## 3C-SiC, Cu substituting for Si, 3C polytype, charge 0, spin 3/2, about Td symmetry, nucleus: Cu with 4 C at 2.01 Å, part of the defect and with the most spin
DD-PBE0 on HSE06 geometries results
remark: not checked against measurements
⁶³Cu NQCC (eQV_zz/h): 0.00 MHz

## monoclinic HfO2 (space group P21/c, #14), Sc substituting for Hf next to the Cu interstitial, charge -1, spin 1/2, about C1 symmetry, nucleus: Cu with 3 O at 1.94 to 2.27 Å, 1 Sc at 2.58 Å and 3 Hf at 2.58 to 2.75 Å, part of the defect and with the most spin
DD-PBE0 on HSE06 geometries results
remark: not checked against measurements; this charge is never the stable one
⁶³Cu NQCC (eQV_zz/h): -46.2 MHz

## cubic Y2O3 (space group Ia-3), Cu on Y's site, charge +2, spin 1, on the Y site with 6 O at a mean 2.28 Å, about C1 symmetry, nucleus: Cu with 4 O at 1.85 to 1.90 Å, part of the defect, 3.05 Å from the atom with the most spin
HSE06 results
remark: not checked against measurements; a lower, rearranged state exists
⁶³Cu NQCC (eQV_zz/h): 96.6 MHz
asymmetry of the EFG tensor: 0.29